DFT results

BaNi2P2 [I4/mmm], under 3 GPa pressure | CHGNet 0.3.0 (machine-learned potential) (remark: without LO-TO splitting) | top zone-centre optical mode 277 cm^-1